Crystal; Space group; Case; Functional; Remark; Substitution energy [eV]
Al4CrPt2; C2/m, #12; substitutional germanium impurity at the aluminum site (11-fold site), 1 out of 24; rev-vdW-DF2; doubtful: it includes the strain energy of another functional's geometry; 1.2
rhombohedral Bi2Se3; R-3m; I substituting for Se (3-fold site), 1 in 21; LDA; doubtful: it includes the strain energy of another functional's geometry; -0.2
F5KRb4; I4/m, #87; substitutional cesium impurity at the rubidium site, 1 out of 12; PBEsol; -; 0.1
Fe3Ni5; Cmmm; Mo substituting for Fe (next to 4 Fe and 8 Ni), 1 in 12; r²SCAN+rVV10; doubtful: it includes the strain energy of another functional's geometry; 1.0
Mg7NiO8; P4/mmm, #123; substitutional indium impurity at the magnesium site (site 3 of 4), 1 out of 28; HSE06; doubtful: it includes the strain energy of another functional's geometry; 5.5
Hg3Se2Te; Cc, #9; substitutional chlorine impurity at the tellurium site, 1 out of 6; HSE06; doubtful: it includes the strain energy of another functional's geometry; -0.1
mitrofanovite Pt3Te4; R-3m, #166; substitutional iodine impurity at the tellurium site (site 2 of 2), 1 out of 16; SevenNet-0 (machine-learned potential); doubtful: it includes the strain energy of another functional's geometry; 0.3
InNi6Sn; P-6m2, #187; substitutional gold impurity at the nickel site (site 2 of 2), 1 out of 18; PET-OMat-S (machine-learned potential); -; 0.3
HgS4Zn3; Pm, #6; substitutional arsenic impurity at the sulfur site (site 3 of 4), 1 out of 16; MACE-MPA-0 (machine-learned potential); -; 1.7
Mo2S3Te; P-3m1, #164; substitutional bromine impurity at the tellurium site, 1 out of 6; rev-vdW-DF2; -; 0.1
AgCuZr; P-6m2, #187; substitutional niobium impurity at the zirconium site, 1 out of 12; SG4; doubtful: it includes the strain energy of another functional's geometry; 0.6
CSnTi3; C2/m, #12; substitutional vanadium impurity at the titanium site (site 2 of 2), 1 out of 18; optB88-vdW; doubtful: it includes the strain energy of another functional's geometry; 0.8
AsS2Sc3; P-3m1, #164; substitutional silicon impurity at the arsenic site, 1 out of 4; PBEsol; -; 1.4
SrSi2-type BaSi2; -; substitutional aluminum impurity at the silicon site, 1 out of 32; r²SCAN+D3(BJ); -; 0.4
AsMgPt5; P4/mmm, #123; substitutional cadmium impurity at the magnesium site, 1 out of 4; HSE06; doubtful: it includes the strain energy of another functional's geometry; 1.8
C2Mo3N3Ta2; P3m1, #156; substitutional chromium impurity at the molybdenum site (site 1 of 3), 1 out of 12; r2SCAN; -; 0.8